Calculated properties

| crystal | case | functional | remark | energy of molecular adsorption, with negative values meaning bound [eV] |
|---|---|---|---|---|
| amorphous MoO3 with 4.1 OH per nm² (a model of molybdenum's native oxide) | butanal adsorbed, 1.46 nm² cell | ωB97M-V//r2SCAN+rVV10 | not checked against measurements; one patch of a glass that a learned potential made | -0.99 |